Simulation summary

With r2SCAN+D3(BJ), we obtain for InB3N4 [P-43m] (remark: doubtful: it includes the strain energy of another functional's geometry) a ΔE_mix vs. F-43m BN and F-43m InN of 743.0 meV atom⁻¹.